Calculated properties

When Sr3Sc2O5I2 (#139) is calculated with r2SCAN+rVV10, the calculated density is 4.85 g/cm^3, the E_hull (compound itself excluded from the hull) is 4 meV per atom and the atomization energy per atom is 5.79 eV atom⁻¹.
When PbTmBiS4 (#62) (temperature: 300) is calculated with r2SCAN+rVV10, the κ_L along the highest-κ direction at 300 K (r2SCAN, BTE) is 1.54 W m⁻¹ K⁻¹, the isotope-pure κ_ph at T = 300 K, averaged over directions (BTE, r2SCAN) is 1.01 W m⁻¹ K⁻¹, the relative weight of four-phonon processes in the scattering of heat-conducting phonons at 300 K (r2SCAN Boltzmann transport) is 15 % and the phonon MFP at 50% of cumulative κ_L at 300 K from the Boltzmann transport equation with r2SCAN is 14.0 nm.
We ran DFT-r2SCAN on SrRh2BP (I4mm) and found that its r2SCAN square-wire resistivity ρ (w = 8 nm, T = 300 K) is 40.6 μΩ-cm.
We ran DFT-HSE06 on CuZnAs (#216) and found that its average volume per atom is 17.0 Å³/atom.
When KZnInBrCl3 (Pnma) is calculated with DFT-r2SCAN, the calculated density is 3.10 g/cm^3, the E_hull (compound itself excluded from the hull) is 8 meV per atom and the atomization energy per atom is 2.89 eV atom⁻¹.
We ran PBEsol with the coupling to phonons on Sc3CoAl3Ge2 (#189) and found that its γ is 8.06 mJ/(mol K²).
We ran r2SCAN+rVV10 on Sn(SO4)Br2 (#2) and found that its ΔE_Q(¹¹⁹Sn) is 2.23 mm/s.
When TlNbO3 (#99) is calculated with DFT-r2SCAN, the total magnetic moment per atom is 0.00 μB per atom.
When InAlSiO4 (#33) is calculated with r2SCAN with independent particles and HSE06's gap, where absorption reaches 1 per μm (remark: by direct transitions alone, 0.37 eV above the indirect gap), the threshold energy hν for an absorption coefficient of 1 per micron is 3.44 eV.
Experimentally, V2O5 (Pmmn) has a cohesive energy of 5.6292 eV per atom (0 K). Experimentally, V2O5 (shcherbinaite, Pmmn) has a density of 3.36 g/cm³ (synthetic). We ran DFT-r2SCAN on V2O5 (#115) (no spin) and found that its calculated density is 3.43 g/cm^3 and its atomization energy per atom is 5.83 eV atom⁻¹.
We ran DFT-r2SCAN on CaMnPtGe2 (#129) and found that its root-mean-square Fermi speed ⟨v_F²⟩^(1/2) is 5.24 10⁵ m/s.
We ran the Bethe-Salpeter equation (on r2SCAN's bands) on Rb2ScInF6 (#225) and found that its BSE binding energy of the lowest singlet exciton is 1.143 eV, its energy of the first bright exciton relative to the lowest singlet exciton is 0.000 meV, its total oscillator strength f_tot of the first bright exciton is 5.94 per nm³ and its singlet–triplet energy gap ΔE_ST is 1285.8 meV.
We ran DFT-r2SCAN on Na3TaSe4 (#217) and found that its high-frequency relative permittivity is 5.10, its wavenumber of the lowest optical phonon at the Γ point is 58 1/cm, its wavenumber of the highest vibrational mode at the Brillouin zone center with TO–LO splitting is 289 1/cm and its average frequency of the IR-active modes is 67 1/cm.
We ran DFT-r2SCAN on NaBF4 (#180) and found that its high-frequency relative permittivity is 1.64.
We ran DFT-r2SCAN on LiBa4Au2 (R-3m) and found that its average volume per atom is 47.3 Å³/atom.
When ZrPdAs (#62) is calculated with DFT-r2SCAN, the ΔE_f is -1.00 eV atom⁻¹.
We ran HSE06 with spin-orbit coupling on PdSiS (#29) and found that its difference between the direct and fundamental band gaps (HSE06+SOC) is 0.42 eV and its HSE06 band gap reduction due to spin-orbit coupling is 0.01 eV.
When Zr5Ge3 (#193) is calculated with DFT-r2SCAN, the total magnetic moment per atom is 0.00 μB per atom.
We ran DFT-PBE on YbAg3 (#221) and found that its calculated density is 9.70 g/cm^3, its E_hull (compound itself excluded from the hull) is 120 meV per atom, its atomization energy per atom is 2.45 eV atom⁻¹ and its DOS at E_F is 0.78 per eV per atom.
We ran DFT-HSE06 on Na2HfF6 (P21/c) and found that its theoretical minimum direct band gap is 9.48 eV.
We ran DFT-PBEsol on LiMgPd2 (#225) and found that its electrical resistivity at 300 K is 3.1 μΩ-cm.
When LiMgBe3Al (R3m) is calculated with DFT-r2SCAN, the r2SCAN electron-phonon resistivity at 300 K in the lowest-resistivity direction is 7.05 μΩ-cm, the r2SCAN electrical resistivity anisotropy ratio (max/min) is 1.09, the phonon-limited resistivity at 77 K from the Ziman formula (r2SCAN) is 0.29 μΩ-cm, the temperature coefficient of the phonon-limited resistivity at 300 K is 0.48 % per K, the electron transport lifetime τ_tr at 300 K (Drude model, r2SCAN) is 24.2 fs and the plasma energy ħω_p (r2SCAN) is 5.21 eV.
We ran r2SCAN+D4 with independent particles and r2SCAN+D4's gap on ordered W0.5Mo0.5S2 (#187) and found that its high-frequency dielectric constant ε_∞ in the independent-particle approximation is 12.15 and its difference in optical absorption threshold between polarizations is 0.66 eV.
When VSbO4 (#5) is calculated with DFT-r2SCAN, the average volume per atom is 12.5 Å³/atom.